Simulation summary

r²SCAN gives Al1 S6 Ta3 (P6$_3$/mcm, #193) a K/μ of 1.48, a longitudinal wave velocity of 5.31 km s⁻¹, a S-wave velocity V$_S$ of 3.17 km s⁻¹, a Debye-averaged speed of sound of 3.51 km s⁻¹, a Debye characteristic temperature of 403 K and a glass limit of κ$_{lat}$ of 0.97 W/mK. r²SCAN predicts that Cr2FePt9 (P4/mmm) (remark: metallic, and in good metals electrons carry most of the heat) has a K/μ of 2.57, a longitudinal wave velocity of 4.54 km s⁻¹, a S-wave velocity V$_S$ of 2.30 km s⁻¹, a Debye-averaged speed of sound of 2.57 km s⁻¹, a Debye characteristic temperature of 312 K and a glass limit of κ$_{lat}$ of 0.84 W/mK.